r²SCAN gives interfacial Al occupying the Si site in the C54-TiSi2(111)/Si(001) contact (1.12 x 10^14 cm^-2) (remark: an idealized interface; this method failed its lab check) a substitutional impurity energy in the bulk of the silicon, referenced to the principal interfacial site of 1.32 eV, an energy change on moving the dopant from the main interface site to the Si lattice site in the seventh atomic layer on the Si side of 1.20 eV, an energy for Si-site substitution in the third atomic layer of Si with respect to the main interfacial site of 0.57 eV, an energy change on moving the impurity from the main interface site to a substitutional site in the second atomic layer of Si of 0.22 eV, an energy on the substitutional site in the first atomic layer of Si relative to the main interface site of 0.00 eV and an energy change on moving the impurity from the main interface site to a substitutional Ti site in the second atomic plane of C54-TiSi2 of -0.04 eV.

r2SCAN+rVV10 gives Fm-3m YH2(111) on R-3c Al2O3(0001) a d_min (film–substrate) of 1.75 Å and an interface dipole of -0.22 eV.

a dielectric-dependent hybrid+SOC predicts that the β-(AlxGa1−x)2O3 (x = 0.375)/β-(AlxIn1−x)2O3 (x = 0.75) heterojunction, coherently strained to (010)-oriented β-Ga2O3 (remark: this method failed a lab check: barrier for holes) has a valence band offset ΔEv (positive if lower in β-Al1.5In0.5O3) of 0.255 eV.

r2SCAN+rVV10 gives tetragonal Pd4Se (001) deposited on hexagonal TaSi2 (10-11) a work per unit area to separate the interface into two free surfaces of 4.32 J/m2, a d_min (film–substrate) of 2.25 Å and a contact potential of -0.30 eV.